Calculated properties

When LuCu4Au in F-43m is calculated with optB86b-vdW+SOC, the density of states within about 0.2 eV of the Fermi level is 0.524 states/eV per atom.